DFT results

## aniline adsorbed on Si(100)-(2×1), with one H on each dimer atom, adsorbed without dissociation, 0.85/nm²
r²SCAN+rVV10 results
shortest nonbonded C···H distance between adsorbate C and surface H: 2.69 angstrom

## Hf(NMe2)4 adsorbed on 4H-SiC(0001), with one H on each top Si atom, adsorbed without dissociation, 1.02/nm²
r²SCAN+rVV10 results
shortest nonbonded C···H distance between adsorbate C and surface H: 2.78 angstrom
largest change in hafnium-nitrogen bond length on adsorption: 0.012 angstrom

## SiPh(OMe)3 adsorbed on amorphous SiO2 with 4.1 Si-CH3 per nm², adsorbed without dissociation, 0.69/nm²
r²SCAN+rVV10 results
remark: one small patch, and a learned potential made the glass
shortest nonbonded C···H distance between adsorbate C and surface H: 2.60 angstrom

## benzene adsorbed on amorphous Si3N4 with 4.3 NH2 and 4.3 NH per nm², adsorbed without dissociation, 0.86/nm²
r²SCAN+rVV10 results
remark: one small patch, and a learned potential made the glass; the surface is metastable, as it has a lower form
shortest nonbonded C···H distance between adsorbate C and surface H: 2.61 angstrom